First-principles data

Calculations on an O atom (in Cl2HHfO; bonded to H and Hf; accepting an H bond from O) of the adsorbed product of the step O-HfCl3* + H2O → O-HfCl2(OH)* + HCl (earlier: HfCl4 binds at O-H and loses Cl as HCl) on (101)-oriented α-cristobalite SiO2 with a single-silanol surface concentration of 4.9 × 10¹⁴ cm⁻² (adsorbed at a surface density of 0.61 × 10¹⁴ per cm²) with HSE06 ΔSCF on r²SCAN+rVV10 geometries (remark: its lab check passed, but had no case like this; the product may have lower forms) yield an O 1s binding energy (referenced to the vacuum level of the adsorbate-free surface, calibrated to one measured line) of 538.04 eV and an O 1s chemical shift referenced to the substrate's own O 1s line of 0.09 eV.